First-principles data

With a collision-limit estimate on ωB97M(2)//PBE0-D3(BJ), we obtain for the gas-phase reaction ZnH(NH2) → Zn(NH2) + H (remark: not checked against measurements) an upper limit of log10 k∞ (k∞ in s⁻¹) at 200 °C of -21.5, an upper limit of log10 k∞ (k∞ in s⁻¹) at 300 °C of -14.9 and an upper limit of log10 k∞ (k∞ in s⁻¹) at 400 °C of -10.2.